DFT results

AuCaSrAs (F-43m)
functional: r²SCAN
volume: 25.7 Å³/atom

PtTiY (P4/nmm)
functional: r²SCAN
formation energy: -0.94 eV/atom

GaAlSrTe4 (I222)
functional: AM05
remark: doubtful: it includes the strain energy of another functional's geometry
energy of mixing from SrAl2Te4 and SrGa2Te4 in the I422 structure: 1.317 meV/atom

NbW2TiSi4 (Pmm2)
functional: HSE
computed band gap: 0.00 eV

CuSiSO2 (Pmc21), external pressure of 4 GPa
functional: HSE06+D3(BJ)
remark: doubtful: it relaxed to a cell whose proportions differ from the given one's by over 8%
volume: 12.6 Å³/atom

ordered Cd0.25Hg0.75O (Pm), +2% biaxial strain parallel to (010)
functional: r2SCAN+D3(BJ)
volume: 15.5 Å³/atom

WRb3O3F3 (R3), +4.5% shear, axes [1-100] and [11-20]
functional: GGA-PBEsol
remark: without LO-TO splitting
highest zone-center phonon frequency: 899 cm-1

VCo3Ga2 (Cmmm)
functional: r²SCAN
computed band gap: 0.00 eV

SnPd5As (P4/mmm)
functional: vdW-DF-C09
density of states within about 0.2 eV of the Fermi level: 0.499 states/eV per atom

B6N5As (Pmm2)
functional: SevenNet-0 (machine-learned potential)
lowest optical phonon at the zone centre (negative if imaginary): 169.4 cm⁻¹

RuRh2 (Immm)
functional: GGA-PBEsol
density of states within about 0.2 eV of the Fermi level: 0.944 states/eV per atom
mean Fermi velocity: 4.875 10⁵ m/s
shear modulus (Hill average): 200.3 GPa
Young's modulus (Hill average): 495.8 GPa
Poisson's ratio (Hill average): 0.238
longitudinal speed of sound in a polycrystal: 6.783 km/s

Al3PtRu2 (P4/mmm)
functional: GGA-PBEsol
density of states within about 0.2 eV of the Fermi level: 0.477 states/eV per atom
shear modulus (Hill average): 104.7 GPa
Young's modulus (Hill average): 270.2 GPa
elastic constant C11: 319.6 GPa
elastic constant C12: 176.7 GPa
elastic constant C13: 143.7 GPa

SrCa2Au (P4mm)
functional: r²SCAN
volume: 35.1 Å³/atom

gamma′-AlNi3, +1% [001] uniaxial strain
functional: PBEsol+DMFT
largest lasting moment of a d shell in the paramagnet: 0.155 μB
largest instantaneous moment of a d shell: 1.000 μB
mass enhancement of the quasiparticles: 1.660

AlRu2Ta (I-4m2)
functional: LDA
density of states within about 0.2 eV of the Fermi level: 0.524 states/eV per atom
mean Fermi velocity: 4.239 10⁵ m/s

InScO3 (Pmn21)
functional: r²SCAN
density: 6.219 g/cm³
mean distance to the nearest neighbour: 2.120 Å
lattice constant a: 3.099 Å
lattice constant b: 5.646 Å
lattice constant c: 12.68 Å
mean distance from Sc to its 7 nearest neighbours: 2.224 Å

Na5H4Cl (Immm)
functional: SOGGA
shear modulus (Hill average): 17.19 GPa
Young's modulus (Hill average): 41.66 GPa
Poisson's ratio (Hill average): 0.212
longitudinal speed of sound in a polycrystal: 5.404 km/s
transverse speed of sound in a polycrystal: 3.267 km/s

ZnNb2Sc (P4/mmm)
functional: PET-OMat-S (machine-learned potential)
lowest optical phonon at the zone centre (negative if imaginary): 148.2 cm⁻¹

ordered Sn0.5Ge1.5C (P3m1), ε_biax = +1.6% in the (0001) plane, all other strains zero
functional: GGA-PBEsol
density of states within about 0.2 eV of the Fermi level: 0.122 states/eV per atom
energy relative to the unstrained cell: 6.063 meV/atom
mean in-plane stress, positive in tension: 3.577 GPa

Rh3Zn (I4/mmm)
functional: HSE
density of states within about 0.2 eV of the Fermi level: 0.466 states/eV per atom
mean Fermi velocity: 4.381 10⁵ m/s

AlTe (R3m), external pressure of 2 GPa
functional: r2SCAN+D3(BJ)
remark: doubtful
lattice thermal conductivity along the c axis at 300 K: 3.405 W/(m K)

GaLa2Ge (Fm-3m)
functional: GGA-PBEsol
remark: doubtful: the cell is unstable against strain in DFT
elastic constant C11: 45.59 GPa
elastic constant C12: 69.16 GPa
elastic constant C44: 18.87 GPa

TlBaSe6I (P-6m2)
functional: HISS+SOC
volume: 36.1 Å³/atom

AlLuO3 (R-3c)
functional: r²SCAN
lowest optical phonon at the zone centre (negative if imaginary): -73.42 cm⁻¹
mean electronic relative permittivity: 3.932
long-wavelength refractive index (mean over directions): 1.983
birefringence (extraordinary less ordinary index): -0.041
lab value: AlLuO3 (Pnma): refractive index 1.94 (298 K, Ce-activated)